formula, symmetry, system, theory, remark, result
HfV2Ga4(101) surface, #139, -, r²SCAN, -, surface energy 1.54 J/m2
PbZrO4, #88, -, HSEsol, -, E_form -2.21 eV atom⁻¹
PCl2F, #62, -, r2SCAN+rVV10, -, net magnetization 0.00 μB/atom
Li2Mo3S4, P1, -, HSE, -, computed band gap 2.16 eV
Ti2GeN(10-12) surface, #194, -, r²SCAN, -, surface energy 1.84 J/m2
ScP5, #11, -, r2SCAN+rVV10, -, E_form -0.55 eV atom⁻¹
ScTi3N4, #65, -, the RPA on formation and cohesion (on r2SCAN's orbitals), from hcp Ti, formation energy E_f at the RPA level -1.84 eV atom⁻¹
cubic calcium hexafluorozirconate, -, -, r²SCAN, -, atomic volume 19.4 Å^3/atom
cobalt ferrite, #74, -, derived from the RPA on the spins' coupling (on r2SCAN+U's orbitals), -, RPA energy of the ferromagnetic state relative to the most stable antiparallel order 204 meV per magnetic atom
Ti4Cr2Ge5, #72, -, GGA-PBEsol, -, net magnetization 0.00 μB/atom
Gd3GaO6, #36, transition: Néel, r2SCAN linear response, -, paramagnetic Curie temperature θ_p from linear-response theory -17 K
MgBe2Te3, #36, -, r²SCAN, -, bulk elastic modulus 51 GPa
CaMg2Bi2, P-3m1, -, r2SCAN+rVV10, -, E_form -0.70 eV atom⁻¹
Ga4Bi3As, #215, -, r2SCAN+rVV10, -, bulk elastic modulus 50 GPa
ThGeSe, I4/mmm, -, r²SCAN, -, bulk elastic modulus 94 GPa
Lu5Pt4, Pnma, -, r²SCAN, -, theoretical density 14.22 g/cm^3; formation energy ΔE_cp relative to the most competing phases -4 meV/atom; cohesive energy E_c 6.21 eV atom⁻¹; total DOS at the Fermi energy 0.56 per eV per atom
GeVO4, #109, -, r2SCAN+U, -, modulus of rigidity 142 GPa; Young modulus 360 GPa
Ge3TeSe2, #156, -, G0W0 with spin-orbit coupling, -, computed band gap 0.59 eV
Ti3ZnN, Cmcm, -, the RPA on formation and cohesion (on r2SCAN's orbitals), -, atomisation energy per atom within the random phase approximation (RPA) 4.83 eV atom⁻¹
La3Al2O7, #139, -, r²SCAN, -, critical tensile strain ε_c at peak stress 18 %; σ_ideal (tension ∥ c) 17.8 GPa
Al2VF9, P-3m1, -, r2SCAN+U, the magnetic order is undecided, max. atomic moment 1.54 μ_B; magnetic polarization J 0.15 T; energetic preference for ferromagnetism over the lowest-lying alternative ordering 0.0 meV per magnetic atom
LiHfPd, #129, -, r²SCAN, -, modulus of rigidity 41 GPa; Young modulus 103 GPa
HfTi3N4, #65, -, "PBEsol+DMFT at 600 K, paramagnetic", -, m*/m_band (DMFT) 1.21; coefficient of the T-linear electronic heat capacity per formula unit in DMFT 9.5 mJ/(mol K²); DMFT instantaneous local magnetic moment 1.447 μ_B; long-time μ_loc (DMFT) 0.12 μ_B; paramagnetic DMFT band gap 0.0 eV
ZnBeTe2, #122, -, derived from G0W0@HSE06, -, one-shot GW bandgap correction ΔE_g on top of HSE06 0.53 eV